First-principles data

In₃Hf₂Mg in P4/mmm, (110) slab, 6.6 Å film
functional: MACE-MPA-0 (machine-learned potential)
surface formation energy: 1.0 J/m²

SnIr₂SrSb in P4/nmm, (100) slab, 4.4 Å film
functional: HSE12s
remark: doubtful: it includes the strain energy of another functional's geometry
surface formation energy: 0.9 J/m²

Pd2Au3CuSn6 in P-3m1, (10-10) surface, 7.2 Å film
functional: HSE06 hybrid DFT
remark: doubtful: it includes the strain energy of another functional's geometry
surface formation energy: 0.8 J/m²

TaBa₂N₃ in C2/c, (001) slab, 6.6 Å film
functional: HSE12s
remark: doubtful: it includes the strain energy of another functional's geometry
surface formation energy: 0.7 J/m²